1. V2Pd3 (I4/mmm): MEAM (force field) volume 14.4 Å³ per atom